Simulation summary

rev-vdW-DF2 run on reaction MoCp(CO)2* → Mo(CO)2* + (Cp)* on Mo(321) (remark: the saddle has no imaginary mode on a rigid slab; the barrier may be too low, as DFT didn't follow the whole path; the saddle is mainly another motion than the bond's breaking) finished: Mo-C distance in the transition state (breaking bond) = 3.50 Å, net Bader charge on the adsorbate in the transition state = -2.66 e, zero-point correction to the forward barrier = -0.12 eV
HSE06 hybrid DFT run on unsaturated Si bond with three Si back-bonds near the SiO2/Si0.75Ge0.25(001) interface, Si0.75Ge0.25 being strained to Si, located in Si0.75Ge0.25, interface 2 at a distance of 0.8 Å (remark: one site in one model) finished: net spin moment (charge state 0) = 1 μB, length of the Si atom's shortest bond, to Si (charge state 0) = 2.346 Å, intrinsic atomic orbital (IAO) charge of the Si atom (charge state 0) = -0.02 e, largest Hirshfeld spin of one atom, on Si (charge state 0) = 0.56 μB